{"formula": "tetragonal AgHg2GaSe4", "sg": "I-42m", "xc": "HSE06+D3", "calculated E_gap [eV]": 0.65}
{"formula": "rhombohedral Sr6HoSc(BO3)6", "sg": "R-3", "xc": "DD-r2SCANH", "remark": "4f levels left out", "calculated E_gap [eV]": 8.40}
{"formula": "monoclinic ScGa7Nb8O32", "sg": "Cm", "xc": "r2SCANh", "calculated E_gap [eV]": 4.89}
{"formula": "cubic In7AlSb8", "sg": "F-43m", "xc": "HSE", "calculated E_gap [eV]": 0.52}